KHAs2O6 (P21/c), +2.4% biaxial strain in the (100) plane by GGA-PBE => conduction-band effective mass 0.55 m0
ordered Na1.5Li0.5ZnS2 (Imm2) by GGA-PBEsol => volume per atom 19.4 Å³ per atom
CdGeSb2Te5 (P3m1), -1% biaxial strain in the (0001) plane by DFT-LDA (remark: doubtful: the gap is so narrow that the bands may be crossed or inverted) => computed direct band gap 0.385 eV
ordered Hf0.5Zr0.5O2 (Pc), (001)-plane biaxial strain: -1.5% by HSE06@PBE => computed direct band gap 6.186 eV
ZrMoS5 (I4mm) by PET-MAD-S 1.6 (machine-learned potential) (remark: without LO-TO splitting) => highest Γ-point phonon frequency 490 1/cm
CsKMoF6 (F-43m), under uniaxial strain of +2.4% in the [111] direction by GGA-PBE => density of states N(E) averaged over approximately EF ± 0.2 eV 0.819 states/eV per atom, spin polarization around the Fermi energy 100 %, maximum atom-resolved spin moment 1.038 μB
Sc2Ru3Co3C2 (P-4m2) by GGA-PBE => mass density 7.971 g cm⁻³, average nearest-neighbor distance 2.121 Å, a 3.957 Å, c 7.903 Å, average Co-site bond length (2 nearest neighbors) 1.951 Å
PbSnSSe (R3m), (0001)-plane biaxial strain: -0.8% by DFT-LDA => volume per atom 25.5 Å³ per atom
ZnIn2 (I4/mcm) by PBE+D3(BJ) => computed energy band gap 0.00 eV
chalcopyrite CuGaSe2 (I-42d) by GGA-PBEsol => a 5.575 Å, c 11.08 Å, mass density 5.617 g cm⁻³, average nearest-neighbor distance 2.397 Å, smallest first-neighbour distance of selenium 2.385 Å, first-shell Se bond distance (max.) 2.434 Å; vs expt.: a = 5.618, c = 11.01 Å (chalcopyrite, 298 K), density = 5.45 g/cm³ (chalcopyrite)
ZrNi4Zn (F-43m) by GGA-PBEsol => volume per atom 12.4 Å³ per atom
BaGa5 (P6/mmm) by GGA-PBEsol => volume per atom 22.0 Å³ per atom
La2NiO4 (Fmmm), shear strain of +4.5% between the [110] and [001] directions by GGA-PBE => conduction-band effective mass 0.60 m0
CoPtSi2 (P2_1), -3% equibiaxial strain in (001), other strain components zero by MACE-MPA-0 (machine-learned potential) => E_strain 39.00 meV atom⁻¹, average of the two in-plane principal stresses (tension taken as positive) -18.35 GPa
Zr4Hf3N7 (C2/m) by r2SCAN+rVV10 => density of states N(E) averaged over approximately EF ± 0.4 eV 0.285 states/eV per atom
Ag3TaSe2Te2 (Cmm2) by GGA-PBEsol => directional harmonic mean hole mass ⟨1/mh*⟩⁻¹ 0.455 m0, shear modulus (VRH average) 11.90 GPa, E_VRH 30.72 GPa, Poisson's ratio (Voigt–Reuss–Hill average) 0.291, aggregate compressional wave velocity VP 2.512 km/s